According to r2SCAN meta-GGA, NaI3O8 (space group P-421m) has a density of 4.30 g/cm³ and a cohesive energy of 2.72 eV/atom.